crystal; symmetry; system; method; remark; result
hydroxylated alpha-phase Al₂O₃ (1-102) carrying terminal OH at 4.1 nm⁻² and bridging OH at 4.1 nm⁻²; -; ordered monolayer of the aminosilane C14H16F17NSi (O-H* + R-SiMe2(NMe2) → O-SiMe2R* + HNMe2, R = 1H,1H,2H,2H-perfluorodecyl), packing density 2.74 molecules/nm², 2 per supercell; BEEF-vdW on rev-vdW-DF2 geometries; not checked against measurements; reaction energy per molecule relative to the uncoated surface and gas-phase molecules (negative = favorable) -1.43 eV
diffusion of the pair of substitutional S and a vacancy on Ni sites along the Σ5 (310)[001] symmetric tilt grain boundary in fluorite NiSi2; -; -; r2SCAN; "not checked against measurements; a path might leave an antisite behind; a lower path may exist"; "migration energy along [001] 3.01 eV; migration energy along [1-30] 3.03 eV"
bixbyite In₂O₃; Ia-3; nearest-neighbor Ga_In–Mg_In pair, charge 0, spin 1/2, on the In site with 6 O at a mean 2.18 Å and the In site with 6 O at a mean 2.19 Å, about C1 symmetry, nucleus: Ga with 6 O at 2.00 to 2.15 Å, part of the defect, 2.15 Å from the atom with the most spin; HSE06; "a lower, rearranged state exists; the isotropic part lacks core polarization"; "⁶⁹Ga A-tensor eigenvalue of least magnitude -44.2 MHz; ⁶⁹Ga A-tensor eigenvalue of intermediate magnitude -45.4 MHz; ⁶⁹Ga principal hyperfine coupling constant (largest in magnitude) -46.7 MHz"
H₃O⁺-assisted Si–O bond scission of Si(OH)F₂-OH by aqueous H₃PO₄; -; extra explicit H2O: 3, etchant: 1 mol/L, preassociated, mechanism: associative; ωB97M-V/SMD//B3LYP-D4; this method missed its lab check; "electronic energy of the pre-reaction complex with respect to the separated reactants -46.6 kJ mol⁻¹; electronic energy of transition state 1 (silicon–oxygen bond formation) referenced to the infinitely separated reactants -28.6 kJ mol⁻¹; ΔE_elec of the first intermediate (adduct) vs. separated reactants -56.6 kJ mol⁻¹; ΔE(TS2, H transfer) relative to separated reactants -27.8 kJ mol⁻¹; electronic energy of the second intermediate (adduct) relative to the isolated reactants -37.5 kJ mol⁻¹; electronic energy of TS3 (Si-O bond cleavage) relative to the separated reactants -31.7 kJ mol⁻¹"
wurtzite AlN; -; nearest-neighbor Mg_Al–Ti_Al pair, charge -1, spin 1/2, about Cs symmetry, nucleus: Al with 4 N at 1.84 to 1.90 Å, 3.12 Å from the atom with the most spin, mean of 2 alike; DD-PBE0 on HSE06 geometries; -; "²⁷Al quadrupolar coupling constant 3.10 MHz; spin-up minus spin-down electron count in the atom's Voronoi cell 0.002 electrons"
MoP; P-6m2; nickel diffusing by the vacancy mechanism, Mo-site substitutional–vacancy pair, vacancy also on the Mo site; optB86b-vdW on r2SCAN geometries; the same calculation in r2SCAN missed its lab check; activation energy of diffusion at a fixed vacancy concentration 3.57 eV
complex of Ta(CH₃)₃Cl₂ with atomic chlorine that precedes the gas-phase abstraction yielding Ta(CH₂)(CH₃)₂Cl₂ and HCl; -; total electron spin 1/2; PBE0-D3(BJ)//ωB97X-D3(BJ); not checked against measurements; 298 K enthalpy referenced to the isolated reactants -40.1 kJ mol⁻¹
bare InP(110) following bromine adsorption, 5.4 × 10¹⁴ cm⁻² Br added; -; reaction HBr(g) → Br(surface) + 1/2 H2(g), 1.47 nm^2 surface supercell; rev-vdW-DF2//r2SCAN+rVV10; "r2SCAN+rVV10 missed its lab check on metals; a rebuilt layer, which a real surface needn't reach"; ΔE_r averaged over coverage from 0 to this value -1.14 eV
interstitial H in amorphous In-Hf oxide (In:Hf = 5:1); -; charge +1, as a hydroxyl whose O is bonded to In at 2.10 Å, In at 2.27 Å, with the next O 2.14 Å from H; r2SCAN; "a learned potential made the glass; this method's wavenumbers just missed their lab check"; "harmonic O-H stretching frequency 3616 cm^-1; length of the O–H bond 0.971 angstrom; Bader charge on H 0.56 e"
ZnTe; F-43m; under [100] uniaxial tensile stress; r2SCAN; -; "bond distance r_Zn–Te (bond with the largest elongation, ε_tensile = 0%) 2.648 angstrom; bond distance r_Zn–Te (bond with the largest elongation, ε_tensile = 1%) 2.651 angstrom; bond distance r_Zn–Te (bond with the largest elongation, ε_tensile = 2.5%) 2.655 angstrom; bond distance r_Zn–Te (bond with the largest elongation, ε_tensile = 5%) 2.665 angstrom; bond distance r_Zn–Te (bond with the largest elongation, ε_tensile = 7.5%) 2.676 angstrom; bond distance r_Zn–Te (bond with the largest elongation, ε_tensile = 10%) 2.688 angstrom"
β-Si₃N₄(0001) (6.0 OH/nm², 6.0 NH/nm²); -; "surface Si atom (bonded to O and 2 N, and to O of the adsorbate; 1.1 Å below the adsorbate-free surface's top heavy atom) beside adsorbed atomic O, surface concentration Γ = 0.67 nm⁻²"; r2SCAN+rVV10; "the surface is metastable, as it has a lower form; a bond of the surface opens"; "r(Si-O) 1.66 angstrom; Si-N bond length (min) 1.72 angstrom; Si-N bond length (max) 1.74 angstrom; Si–O(ads) bond length 1.66 angstrom"
TiN; Fm-3m; cleavage through a sheet of Ta on Ti sites in the (100) plane, 2.79 Ta per nm² or 1 per 4 primitive cells of the plane, neutral cell, cut between atomic planes 2.12 Å apart, with Ti and N outermost on both sides, with Ta in the crystal before cleaving; r2SCAN; -; "Bader charge on Ta 2.12 e; nearest Ta–N separation 2.138 angstrom; expansion perpendicular to the sheet 0.07 angstrom"
monoclinic HfO₂; P2₁/c; nearest-neighbor Sr_Hf–W_Hf pair, charge -1, spin 1/2, about C1 symmetry, nucleus: Hf with 7 O at 2.03 to 2.24 Å, 3.55 Å from the atom with the most spin; HSE06; -; "spin-up minus spin-down electron count in the atom's Voronoi cell 0.001 electrons; d-orbital spin population in the atom's PAW sphere 0.001 electrons"
Ru at the Ir(111)/TiN(111) coincidence interface with N-terminated TiN; -; ground-state interstitial site, one solute per 1.02 nm² of interface, 16:13 surface-cell match, rotation angle 13.9°, TiN under 0.8% and 0.8% in-plane strain; r2SCAN; "not checked against measurements; an idealized interface, with no sites tried inside the TiN"; energy change on moving the solute from a substitutional site in bulk Ir to the segregation site -0.08 eV
transition state of the gas-phase ligand exchange MoOCl4 + Al(N(CH3)2)3 → MoO(N(CH3)2)Cl3 + Al(N(CH3)2)2Cl; -; reaction path with 2S+1 = 1; ωB97X-V; -; "incipient Al–Cl bond distance 2.27 angstrom; BO_Mayer(Al–Cl) of the forming bond 0.66"
c-Si; -; nearest-neighbor As_Si–Zn_Si pair, net magnetization 1 μB (q = 0), 0 μB (q = -1); HISS; such values missed their lab check; "Franck–Condon relaxation energy in charge state 0 after a vertical transition from charge state -1 0.16 eV; Huang–Rhys factor in charge state 0, starting from the geometry of charge state -1 6.7; effective phonon energy ħΩ in charge state 0, along the 0/-1 configuration coordinate 24 meV; Franck–Condon relaxation energy in charge state -1 after a vertical transition from charge state 0 0.20 eV; Huang–Rhys factor in charge state -1, starting from the geometry of charge state 0 6.9; effective phonon energy ħΩ in charge state -1, along the 0/-1 configuration coordinate 29 meV"
amorphous In-Zn oxide (In:Zn = 2:1); -; O atom (neighbours In at 2.14 Å (which has 5 O), In at 2.16 Å (5 O), In at 2.30 Å (6 O), In at 2.33 Å (6 O)), defect-free, quenched sample 7, 1 eV broadening, energy scale calibrated to ZnO's measured peak; r2SCAN with half a core hole; "not checked against measurements; a learned potential made the glass"; "O K-edge absorption intensity at the top of peak 1 of 3 (as a cross section) 1.23 Mb; oxygen K-edge photoabsorption cross section at peak 2 of 3 0.86 Mb; oxygen K-edge X-ray absorption cross section at peak 3 of 3 0.87 Mb"
4H-SiC; P6₃mc; nearest-neighbor Ga_Si–Ti_Si pair, 4H polytype, charge 0, spin 1/2, on the hexagonal site of Si and the quasi-cubic site of Si, about Cs symmetry, nucleus: Si with 4 C at 1.85 to 1.90 Å, 1.85 Å from the atom with the most spin, mean of 2 alike; HSE06; "probably depends on the cell's size; the isotropic part lacks core polarization"; "²⁹Si isotropic hyperfine coupling constant 13.7 MHz; b(²⁹Si) (A∥ = a + 2b) -0.20 MHz"
Rh(Ge) Σ11 (113)/[1-10] symmetric tilt grain boundary, fcc Rh host with Ge at the boundary; -; 0.84 nm² per solute atom; RPBE; only its sign in r2SCAN was checked against measurements; Rice-Wang ΔW_sep per solute, most favorable free-surface site on either side of the fracture (< 0 embrittling) -0.96 eV
Ge–Ge bond-breaking reaction of NH₄⁺/HF₂⁻ with Ge(GeH₃)₃-GeH₃, a cluster model for germanium, in water; -; 3 extra explicit H2O, [preassociated etchant] = 1 M, direct route, no adduct; ωB97M-V/SMD//B3LYP-D4; this method missed its lab check; "electronic energy of the pre-reaction complex with respect to the separated reactants -29.2 kJ mol⁻¹; electronic energy of the transition state relative to the separated reactants (Ge-F forms, Ge-Ge breaks and H transfer) 112.5 kJ/mol; electronic energy ΔE of the product complex referenced to the free reactants 8.3 kJ mol⁻¹"
cassiterite (SnO₂); -; Y_Sn, net magnetization 1 μB (q = 0), 0 μB (q = -1); HSE06 + one-dimensional multiphonon theory; "other routes probably dominate; such values missed their lab check badly, and real capture can be far faster"; "direct multiphonon electron capture cross-section at 300 K, charge state 0 3.2e-22 cm²; direct multiphonon electron capture cross-section at 150 K, charge state 0 5.6e-23 cm²; direct multiphonon electron capture cross-section at 450 K, charge state 0 1.1e-21 cm²; direct multiphonon rate coefficient for electron capture at T = 300 K into the defect with initial charge q = 0 7.9e-15 cm³/s; E_a of the electron capture cross section around 300 K, defect initially in charge state 0 0.08 eV"
InGaZnO₄; P2/m; nearest-neighbor N_O–Hᵢ pair, cation-ordered structure, O site coordinated by 2 Ga + 2 Zn, average distance 2.03 Å, total magnetic moment 1 μB for q = +1 and 0 μB for q = 0, metastable configuration for q = 0; r2SCAN; "one charge is never the lowest (negative U); the pair isn't bound at some charges; from an extrapolated curve; such values missed their lab check"; "Franck–Condon relaxation energy in charge state +1 after a vertical transition from charge state 0 0.79 eV; Huang–Rhys factor in charge state +1, starting from the geometry of charge state 0 30"
bare (100) facet of MgO; -; band of the O-Si stretch of Si bonded to three C and O (one mode per cell) at the reacting site after the step SiMe3(NMe2) → SiMe3* + NMe2*, supercell cross-section 1.4 nm²; r2SCAN+rVV10; the product may have lower forms; "average length of the bonds undergoing the stretching vibration 1.697 angstrom; Cartesian spring constant between the bonded atoms along the internuclear axis 17.2 eV/Å²; participation of the named motion in the band 51 %"
Mo; Im-3m; W-C pair (W on Mo's site and interstitial C), periodic simulation cell of 108 sites; PBEsol on rescaled r2SCAN geometries; not checked against measurements; E_bind for the most energetically favourable geometry found (positive if bound) 0.010 eV